[r2SCAN] strontium yttrium silicide SrYSi3 (Cmcm, orthorhombic): mean Sr Bader volume = 21.1 Å3, mean Y Bader volume = 16.6 Å3, mean Si Bader volume = 24.7 Å3
[r2SCAN+U] Rb3FeO3 (C2/m): average QTAIM charge of Rb = 0.82 e, average QTAIM charge of Fe = 1.66 e, average QTAIM charge of O = -1.37 e